Computed values

compound	space group	case	method	remark	result
ordered AgAlS0.5Te0.5Se	C2, No. 5	-	DFT (PBEsol)	doubtful	static dielectric constant κ 9.9
ordered CdSe0.5Te0.5	P3m1, No. 156	-	r2SCAN+D3(BJ)	without LO-TO splitting	ω_max(Γ) 178 1/cm
Mg3HgZn4Se8	P3m1	-	PBE0-1/3	-	calculated band-gap energy 2.78 eV
ScLiSTe	R-3m	-	DFT (r2SCAN)	without LO-TO splitting	ω_max(Γ) 336 1/cm
Cu4ZrS4	I-42m	-	r2SCAN+D3(BJ)	-	effective mass of electrons 0.79 m_0
F6Na3Zn	R3, No. 146	-	SevenNet-l3i5 (machine-learned potential)	-	polycrystalline shear modulus in the Voigt-Reuss-Hill approximation 15.10 GPa; modulus of elasticity (Hill average) 40.51 GPa; elastic stiffness coefficient c11 67.56 GPa; elastic stiffness coefficient c12 38.70 GPa; elastic stiffness coefficient c13 31.69 GPa; elastic stiffness coefficient c33 50.49 GPa
ZrCu3S4	P-43m	-	r2SCAN+SOC	-	E_form -0.71 eV/atom
Mg5SrTe6	C2/m, No. 12	-	hybrid DFT (HSE06)	-	calculated band-gap energy 1.59 eV
ordered AlP0.5As0.25Sb0.25	I-42m, No. 121	-	DFT (PBEsol)	without LO-TO splitting	ω_max(Γ) 398 1/cm
CdAs2	I4122	-	HSE06@PBE	-	calculated minimum vertical band gap 1.404 eV
CuAg2In	I4/mmm	-	optB88-vdW	-	electronic density of states near the Fermi level (within about 0.2 eV) 0.311 states/eV per atom; ⟨vF⟩ 11.51 10⁵ m/s
CCdHf2	R3m, No. 160	-	DFT (PBEsol)	-	E_form -0.59 eV/atom
SrBi2O6	P-31m	-	SG4	-	relative permittivity εr (electronic contribution, averaged over directions) 4.388; static refractive index n(0) averaged over directions 2.095
ordered LiMg0.5Zn0.5Sb	P-4m2, No. 115	-	SOGGA	-	θD from the mean sound velocity 293.4 K
GaIn5S3Se3	P3m1, No. 156	+2.25% equibiaxial strain in (0001)	r2SCAN+D3(BJ)	-	volume 27.8 Å³/atom
Hg4SSe3	P-4m2	-	Stillinger-Weber (force field)	without LO-TO splitting	ω_max(Γ) 336 1/cm
GeMg6O8	Fm-3m, No. 225	pressure: 12 GPa	DFT (r2SCAN)	without LO-TO splitting	ω_max(Γ) 657 1/cm
Au4Mg3Sn	Im-3m, No. 229	-	PET-OMat-S (machine-learned potential)	without LO-TO splitting	ω_max(Γ) 219 1/cm
Bi3O4Se2Y	Amm2, No. 38	-1% equibiaxial strain in (001)	HSE12s	-	calculated minimum vertical band gap 2.626 eV
AgCl6CsFrGa	F-43m, No. 216	-	PET-MAD-S 1.6 (machine-learned potential)	-	volume 27.3 Å³/atom
AlSe	Immm	-	hybrid DFT (HSE06)	-	calculated band-gap energy 0.00 eV
Cl4HgPbTl2	C2/m, No. 12	-1% equibiaxial strain in (100)	DFT (r2SCAN)	-	lattice constant a 13.76 Å; lattice constant b 4.327 Å; lattice parameter c 8.914 Å; density 6.419 g/cm³; mean NN distance 3.007 Å; shortest center-to-vertex distance in the Cl coordination polyhedron 2.878 Å
TaNb3As2P2	Cm	-	DFT (PBEsol)	-	speed of sound (shear waves, polycrystal) 3.509 km/s; θD from the mean sound velocity 458.4 K
TiW4	R-3m, No. 166	-	hybrid DFT (HSE06)	-	bulk elastic modulus 279 GPa